First-principles data

When Al₂GaSe₃ [C2/m] is calculated with PET-OMAD-S+D3(BJ) (machine-learned potential), the bulk modulus K is 33 GPa. We ran optB88-vdW on Ta₂IrAl₅ [C2/m] and found that its average DOS within approximately ±0.2 eV of the Fermi level is 0.527 states/eV per atom. When Zr₃Cr₂C₂N₃ [I4mm] is calculated with r²SCAN, the net magnetic moment μ is 0.57 Bohr magnetons per atom. We ran PET-MAD-S 1.6 (machine-learned potential) on Pb2SnZnS4 [P4/mmm] and found that its ΔE_f is -0.53 eV/atom.